DFT results

Calculations on CB electrons in orthorhombic SrZn(CN$_{2}$)$_{2}$ (space group Cmcm, no. 63) with r²SCAN + spin-orbit coupling yield a S at carrier concentration 1e+18 cm⁻³ and T = 900 K of -649 uV/K, a S at carrier concentration 1e+19 cm⁻³ and T = 900 K of -451 uV/K, a S at carrier concentration 1e+20 cm⁻³ and T = 900 K of -256 uV/K and a S at carrier concentration 1e+21 cm⁻³ and T = 900 K of -93 uV/K.